- FeLaSrO4 [Cmcm]: DFT (PBE) mean atomic volume 13.6 Å³ per atom
- Ga3B5N6P2 [P3m1]: r2SCAN+rVV10 mean atomic volume 13.4 Å³ per atom
- TiNbPb2O6 [P4/mmm], +2.4% biaxial strain in the (110) plane: PET-OMat-S (machine-learned potential) mean atomic volume 13.6 Å³ per atom
- PtZrSe4 [P-3m1]: PBE+D3(BJ) mean atomic volume 22.2 Å³ per atom